{"formula": "K3SeO4H", "sg": "P-43m", "xc": "PBEsol", "remark": "doubtful: two programs disagree under PBEsol", "electron band mass [m_0]": 2.64}
{"formula": "Li2SiSe3", "sg": "Imm2", "xc": "SG4", "electron band mass [m_0]": 0.39}
{"formula": "Pb4ZnS5", "sg": "I4", "xc": "r2SCAN", "electron band mass [m_0]": 0.29}
{"formula": "Hg3PbS3Te", "sg": "Pmn21", "xc": "PBEsol", "electron band mass [m_0]": 0.29}